{"formula": "CHf2N", "sg": "No. 123", "case": "oxygen-for-nitrogen substitution, site fraction 1/8", "xc": "PBE", "density of states within about 0.4 eV of the Fermi energy [states/eV per atom]": 0.230}